First-principles data

With r²SCAN, we obtain for intermetallic Zr3OsCu in Cmcm, #63 a colour CIELAB (L*) of 79, a colour CIELAB (a*) of 0.00, a colour CIELAB (b*) of 4 and a colour CIELAB (C*) of 4.
With r²SCAN, we obtain for LaZn4 in Cmcm a colour CIELAB (L*) of 80, a colour CIELAB (a*) of 1, a colour CIELAB (b*) of -1 and a colour CIELAB (C*) of 1.
Calculations on the titanium tin sulfide TiSnS3 in P21/m, #11 with r²SCAN+rVV10 yield a colour CIELAB (L*) of 64, a colour CIELAB (a*) of 10, a colour CIELAB (b*) of -1 and a colour CIELAB (C*) of 10.
With r²SCAN, we obtain for intermetallic V2Ni5Ir2 in P-1, #2 a colour CIELAB (L*) of 86, a colour CIELAB (a*) of -1, a colour CIELAB (b*) of -1 and a colour CIELAB (C*) of 1.
With r²SCAN, we obtain for intermetallic MgZr2Rh in P4mm, #99 a colour CIELAB (L*) of 79, a colour CIELAB (a*) of -3, a colour CIELAB (b*) of 3 and a colour CIELAB (C*) of 4.
With r²SCAN, we obtain for the tantalum gallium germanide Ta4GaGe in P4/mcc, #124 a colour CIELAB (L*) of 77, a colour CIELAB (a*) of 0.00, a colour CIELAB (b*) of 0.00 and a colour CIELAB (C*) of 0.00.
Calculations on intermetallic CeZn2Ga2 in I4/mmm, #139 with r²SCAN yield a colour CIELAB (L*) of 80, a colour CIELAB (a*) of -1, a colour CIELAB (b*) of 0.00 and a colour CIELAB (C*) of 1.
Calculations on intermetallic BaMgAg2In in I-4m2, #119 with r²SCAN yield a colour CIELAB (L*) of 84, a colour CIELAB (a*) of 7, a colour CIELAB (b*) of 9 and a colour CIELAB (C*) of 11.